| formula | case | theory | remark | net spin within the atom's Voronoi cell [electrons] |
|---|---|---|---|---|
| diamond cubic silicon | In_Si, charge 0, spin 1/2, about Cs symmetry, nucleus: Si with 3 Si at 2.33 Å and 1 In at 2.60 Å, with the most spin | r2SCAN on HSE06 geometries | the cell is far too small for this state | 0.117 |